PBEsol gives orthorhombic TiNbO4 in Cmmm a DOS near EF (about ±0.4 eV) of 0.514 states/eV per atom and a max. Γ phonon freq. (computed cell) of 660.5 cm-1.
SCAN predicts that tetragonal Zr2CO in P4mm has a DOS near EF (about ±0.4 eV) of 0.301 states/eV per atom.
LDA (VWN) gives orthorhombic PdCd in Pmma a DOS near EF (about ±0.4 eV) of 0.325 states/eV per atom.
LDA predicts that cubic Ag3Sn in Pm-3m has a DOS near EF (about ±0.4 eV) of 0.317 states/eV per atom.
PBEsol predicts that cubic VCr2 in Fd-3m has a DOS near EF (about ±0.4 eV) of 1.246 states/eV per atom and a max. Γ phonon freq. (computed cell) of 474.6 cm-1.
PBEsol predicts that La6CuNi3 in Amm2 has a DOS near EF (about ±0.4 eV) of 1.150 states/eV per atom and a max. Γ phonon freq. (computed cell) of 122.1 cm-1.
r²SCAN gives orthorhombic ZrPdAuAl in Imm2 a DOS near EF (about ±0.4 eV) of 0.431 states/eV per atom and a max. Γ phonon freq. (computed cell) of 239.8 cm-1.
PBEsol predicts that YAg2In in I4/mmm has a DOS near EF (about ±0.4 eV) of 0.360 states/eV per atom.
LDA gives monoclinic Sr2CuAgAl4Si2 in C2 a DOS near EF (about ±0.4 eV) of 0.244 states/eV per atom.
HSE06 predicts that orthorhombic MgMnAl in Pmmm has a DOS near EF (about ±0.4 eV) of 0.395 states/eV per atom, a spin polarization near the Fermi level of -29.88 % and a maximum atom-resolved spin moment of 3.956 Bohr magnetons.
HISS predicts that orthorhombic Mg3HfZr2Ni6 in Immm has a DOS near EF (about ±0.4 eV) of 0.508 states/eV per atom and a mixing energy relative to MgZrNi2 and MgHfNi2 in the Fm-3m structure of 0.418 meV per atom.
PBEsol predicts that tetragonal Mg3Zn2Sn in P4/mmm (remark: doubtful) has a DOS near EF (about ±0.4 eV) of 0.362 states/eV per atom.